crystal  symmetry  case  functional  remark  result
Ga4P2AsSb  Cm  -  PBE+D3(BJ)  doubtful: it includes the strain energy of another functional's geometry  ΔEf -0.25 eV per atom
BiSb  P2/m  -  DFT-PBE  -  theoretical E_gap 0.00 eV
PbSiC2  #156  P3m1-type order, 25% pairs of dissimilar atoms  PET-OMat-S (machine-learned potential)  -  ΔEf 0.86 eV per atom
monoclinic RbTaO3  #12  under uniaxial strain of +3.6% in the [010] direction, other dimensions fixed  HSE06@PBE  -  theoretical direct gap Eg,dir 5.325 eV